Calculated properties

crystal & symmetry & case & theory & remark & result \\
\hline
monoclinic Li$_3$BrICl & No. 9 & (100)-plane biaxial strain: -0.75% & r2SCAN & - & strain energy 0.352 meV atom⁻¹; ⟨σ$_∥$⟩ (tension positive) -0.296 GPa \\
orthorhombic TiSi$_3$C$_4$ & No. 38 & (001)-plane biaxial strain: -1% & PBEsol & - & strain energy 2.366 meV atom⁻¹; ⟨σ$_∥$⟩ (tension positive) -3.419 GPa \\
AlB2-type yttrium disilicide & - & +3.6% strain applied along the [1-100] axis & SCAN+rVV10 & doubtful & strain energy -10.48 meV atom⁻¹ \\
trigonal tin silicide (SnSi$_5$) & No. 156 & (0001)-plane biaxial strain: +1.5% & optB88-vdW & - & strain energy 5.245 meV atom⁻¹; ⟨σ$_∥$⟩ (tension positive) 2.439 GPa \\
monoclinic Ba$_2$CdB$_2$O$_6$ & No. 12 & +2% strain applied along the [010] axis & LDA & - & strain energy 2.803 meV atom⁻¹; stress along the uniaxial loading direction (positive for tension) 3.471 GPa \\
monoclinic K$_3$Sc$_3$Se$_2$STe$_3$ & No. 8 & -0.8% strain applied along the [100] axis & PET-OMat-S (machine-learned potential) & - & strain energy 0.341 meV atom⁻¹; stress along the uniaxial loading direction (positive for tension) -0.462 GPa \\
orthorhombic Sr$_2$Ta$_2$O$_7$ (strontium pyrotantalate) & No. 63 & +1.12% [100]/[001] shear strain & PBEsol & - & strain energy 0.540 meV atom⁻¹; τ 1.114 GPa \\
AlInGa₂N₂As₂ & Pm, #6 & (001) in-plane biaxial strain of +3% & r2SCAN & - & strain energy 19.97 meV atom⁻¹; ⟨σ$_∥$⟩ (tension positive) 5.993 GPa \\
rhombohedral InGaZnO$_4$ (indium gallium zinc oxide) & No. 160 & (0001)-plane biaxial strain: -2% & PBEsol & - & strain energy 8.699 meV atom⁻¹; ⟨σ$_∥$⟩ (tension positive) -6.005 GPa \\
monoclinic Be$_2$Cd$_2$ZnHgS$_6$ & No. 8 & +1.5% [100]/[010] shear strain & BEEF-vdW & - & strain energy 0.245 meV atom⁻¹; τ 0.245 GPa \\
palmierite-type Ba$_3$Nb$_2$O$_8$ & - & (10-10)-plane biaxial strain: -2% & PBEsol & - & strain energy 6.411 meV atom⁻¹; ⟨σ$_∥$⟩ (tension positive) -3.085 GPa \\
orthorhombic InGa$_3$P$_3$As & No. 38 & +1% strain applied along the [001] axis & r2SCAN & - & strain energy 0.608 meV atom⁻¹; stress along the uniaxial loading direction (positive for tension) 0.886 GPa \\